Formula  Space group  Case  Method  Remark  Result
TiNbCo5Ni  Pmm2  -  MS1  doubtful: the cells may be in different spin or electronic states, so their differences needn't come from the stated change  density of states within about 0.2 eV of the Fermi level 0.403 states/eV per atom
Pd5SnPb  P4/mmm  +1% [001] uniaxial strain, lateral dimensions fixed  r2SCAN  -  density of states within about 0.2 eV of the Fermi level 0.257 states/eV per atom; energy relative to the unstrained cell 0.960 meV/atom; uniaxial stress, positive in tension 1.720 GPa